At the r2SCAN+SOC level, Ni14IrCu (space group Amm2) shows an iridium orbital moment m_orb for S ∥ a of 0.098 μ_B, a copper orbital moment m_orb for S ∥ a of -0.004 μ_B and an Ir orbital moment for magnetization along the b axis of 0.073 μ_B.

According to r2SCAN+SOC, FeRu6P4 (space group P-6m2) has an orbital moment of Fe for c-axis magnetisation of 0.047 μ_B and an iron orbital moment m_orb for S ∥ a of 0.068 μ_B.

According to r2SCAN+SOC, HfNb3Co8 (space group R3m) has an orbital moment of Hf for c-axis magnetisation of -0.019 μ_B and a hafnium orbital moment m_orb for S ∥ a of -0.019 μ_B.

At the r2SCAN+SOC level, V2FeRh3 (space group Cmmm) shows a Fe orbital moment for magnetization along the b axis of 0.051 μ_B and an orbital moment of Fe for c-axis magnetisation of 0.052 μ_B.

According to r2SCAN+SOC, Cr3Ga (space group Pm-3n) has an orbital magnetic moment of chromium with spins along [1 −1 −1] of -0.012 μ_B and an orbital magnetic moment of chromium with spins along [110] of -0.012 μ_B.

At the r2SCAN+SOC level, Zr4MnN2 (space group Cmcm) shows an orbital moment of Mn for c-axis magnetisation of 0.002 μ_B and a manganese orbital moment m_orb for S ∥ a of 0.004 μ_B.

According to r2SCAN+SOC, Tl2CrCl5 (space group P4/mmm) has an orbital moment of Cr for c-axis magnetisation of -0.013 μ_B and a chromium orbital moment m_orb for S ∥ a of -0.019 μ_B.

According to r2SCAN+SOC, Fe2CoInN (space group P4/mmm) has an indium orbital moment m_orb for S ∥ a of -0.005 μ_B.

According to r2SCAN+SOC, BiMnInO6 (space group P-31c) has a m_orb(Mn) for M ∥ [−0.12 0 1] of -0.017 μ_B and a m_orb(Mn) for M ∥ [1 0 0.04] of -0.016 μ_B.

According to r2SCAN+SOC, HfFeCoB2 (space group I-4m2) has an orbital moment of Fe for c-axis magnetisation of 0.031 μ_B, an orbital moment of B for c-axis magnetisation of 0.001 μ_B and a boron orbital moment m_orb for S ∥ a of -0.003 μ_B.

At the r2SCAN+SOC level, CoCrWO6 (space group P42nm) shows an orbital moment of Co for c-axis magnetisation of 0.004 μ_B, an orbital moment of Cr for c-axis magnetisation of -0.028 μ_B, an orbital moment of W for c-axis magnetisation of -0.004 μ_B, a Co orbital moment for magnetization along the b axis of 0.006 μ_B, a Cr orbital moment for magnetization along the b axis of -0.023 μ_B and a W orbital moment for magnetization along the b axis of -0.004 μ_B.

At the r2SCAN+SOC level, BaSr2Fe2O6 (space group I4/mmm) shows an orbital moment of Fe for c-axis magnetisation of 0.017 μ_B and an orbital magnetic moment of iron with spins along [1 −1 0] of 0.019 μ_B.

At the r2SCAN+SOC level, Na3MnCr3Se8 (space group R-3m) shows an orbital moment of Mn for c-axis magnetisation of 0.028 μ_B, an orbital moment of Cr for c-axis magnetisation of 0.003 μ_B, a manganese orbital moment m_orb for S ∥ a of 0.026 μ_B and a chromium orbital moment m_orb for S ∥ a of -0.002 μ_B.

At the r2SCAN+SOC level, YMnRuSi2 (space group I-4m2) shows an orbital moment of Y for c-axis magnetisation of 0.003 μ_B, an orbital moment of Mn for c-axis magnetisation of 0.030 μ_B, an yttrium orbital moment m_orb for S ∥ a of 0.001 μ_B and a manganese orbital moment m_orb for S ∥ a of 0.030 μ_B.

According to r2SCAN+SOC, Sc2MnSn2 (space group C2/m) has an orbital magnetic moment of manganese with spins along [1 0 −1] of 0.019 μ_B and a Mn orbital moment for magnetization along the b axis of 0.012 μ_B.

According to r2SCAN+SOC, Cs4RhO5 (space group I4) has an orbital moment of Rh for c-axis magnetisation of -0.001 μ_B and a rhodium orbital moment m_orb for S ∥ a of -0.008 μ_B.

At the r2SCAN+SOC level, AgMn2InTe4 (space group I-42m) shows an orbital moment of Mn for c-axis magnetisation of 0.025 μ_B and a manganese orbital moment m_orb for S ∥ a of 0.026 μ_B.

At the r2SCAN+SOC level, Sc6CrTe2 (space group P-62m) shows an orbital moment of Cr for c-axis magnetisation of -0.013 μ_B and a chromium orbital moment m_orb for S ∥ a of -0.013 μ_B.

According to r2SCAN+SOC, Cr3FeRh4 (space group I4/mmm) has an orbital moment of Fe for c-axis magnetisation of 0.051 μ_B, an orbital moment of Rh for c-axis magnetisation of 0.016 μ_B, an iron orbital moment m_orb for S ∥ a of 0.053 μ_B and a rhodium orbital moment m_orb for S ∥ a of 0.015 μ_B.

According to r2SCAN+SOC, V3CoNi4 (space group I4/mmm) has an orbital moment of Ni for c-axis magnetisation of 0.017 μ_B.

At the r2SCAN+SOC level, Ni2PdPt2 (space group C2/m) shows a m_orb(Ni) for M ∥ [0.51 0 1] of 0.018 μ_B, a m_orb(Pd) for M ∥ [0.51 0 1] of 0.015 μ_B, a m_orb(Pt) for M ∥ [0.51 0 1] of 0.109 μ_B, a Ni orbital moment for magnetization along the b axis of 0.030 μ_B and a Pd orbital moment for magnetization along the b axis of 0.002 μ_B.

At the r2SCAN+SOC level, MnIr4CuGa2 (space group P4/mmm) shows a Mn orbital moment for magnetization along the b axis of 0.066 μ_B, an Ir orbital moment for magnetization along the b axis of -0.014 μ_B and an orbital moment of Ir for c-axis magnetisation of -0.010 μ_B.

At the r2SCAN+SOC level, CaCr(PO4)2 (space group C2/m) shows a m_orb(Cr) for M ∥ [1 0 0.84] of -0.047 μ_B and an orbital magnetic moment of chromium with spins along [2 0 −3] of -0.028 μ_B.

At the r2SCAN+SOC level, Ti2Fe3Sn (space group P63/mmc) shows an orbital moment of Ti for c-axis magnetisation of -0.025 μ_B, an orbital moment of Fe for c-axis magnetisation of 0.050 μ_B, an orbital moment of Sn for c-axis magnetisation of 0.005 μ_B, a titanium orbital moment m_orb for S ∥ a of -0.035 μ_B and an iron orbital moment m_orb for S ∥ a of 0.058 μ_B.